| crystal | case | functional | remark | ¹⁷O isotropic hfcc [MHz] | ¹⁷O HFC tensor principal value of least magnitude [MHz] | intermediate-magnitude principal component of the oxygen-17 hyperfine interaction [MHz] | principal value of A(¹⁷O) with the largest magnitude [MHz] |
|---|---|---|---|---|---|---|---|
| amorphous Ga-Zn-O with Ga:Zn = 2:1 | O atom (neighbours Ga at 1.80 Å (which has 3 O), Zn at 1.98 Å (5 O), Zn at 1.98 Å (5 O); 2.04 Å from the defect) at an O vacancy with one H 3.6 Å away (charge 0; as H on metal; the missing O was bonded to 2 Ga and 1 Zn; the metals nearest to the vacant site are Ga at 1.6 Å, Ga at 1.8 Å, Zn at 2.1 Å, Ga at 3.2 Å and Ga at 3.3 Å) | DFT (r2SCAN) | not checked against measurements; a learned potential made the glass; this form is never the stable one in HSE06 | -26.5 | -12.5 | -12.6 | -54.5 |